First-principles data

crystal, symmetry, functional, shear modulus G [GPa], Young's modulus [GPa]
SrCaMgP2, Cmc21, r2SCAN+rVV10, 34, 84